Computed values

| Compound | Symmetry | Case | Method | Remark | Result |
|---|---|---|---|---|---|
| Ca3Mg2Ga4 | C2/m | - | PBEsol | - | DOS within ~0.4 eV of EF 0.487 states/eV per atom |
| OsZrAs | P31m, no. 157 | neutral vacancy on the As sublattice (next to 3 Os and 6 Zr), 27-atom simulation cell, with respect to the elemental phases | r2SCAN | - | formation enthalpy 3.18 eV |
| hexagonal CoMnGe | - | Ni-for-Co substitution, 1 of 12 replaced | PBEsol+DMFT | - | largest long-lived d-shell local moment in the paramagnetic state 3.164 μB; largest instantaneous d-shell moment m_inst 3.398 μB |
| Pd₃MoSe₈ | R-3, no. 148 | - | HSE06 | doubtful: a missing or small moment may come from starting with too little spin, or none | formation energy -0.29 eV atom⁻¹ |